Computed values

Within LDA, rhombohedral Ta2VFe3 in R-3m (+4.5% equibiaxial strain in (0001), other strain components zero) is found to have a calculated E_g of 0.00 eV.

Within HSE06, tetragonal HfZrN2O in I4mm is found to have a calculated E_g of 2.86 eV.

Within HSE12s, tetragonal Fe4MnRuPt4Ni2 in P4mm is found to have a calculated E_g of 0.00 eV.

orthorhombic ordered Sn0.75Ge0.25O2 in Immm (ε_biax = -0.8% in the (001) plane) was studied in GLLB-SC, where its calculated E_g equals 3.36 eV.